* an O vacancy with added H near the interface of amorphous ZrO2 on amorphous Al2O3, 0.1 Å into the amorphous Al2O3 from interface 1: r2SCAN (remark: one site in one model; includes a wider rearrangement of the stack; not checked against measurements) binding energy (positive if bound) relative to a free H atom (charge -1 before and after) 2.72 eV, binding energy (positive if bound) relative to a free H atom (Fermi level at the CBM of amorphous ZrO2) 2.71 eV
* V_O–H complex near the a-SiO$_2$/a-InGaZnO$_4$ interface, model 2, at a depth of 1.7 Å in amorphous SiO$_2$ from interface 1: HISS (remark: one site in one model; includes a wider rearrangement of the stack; not checked against measurements) binding energy (positive if bound) relative to a free H atom (charge -1 before and after) 4.36 eV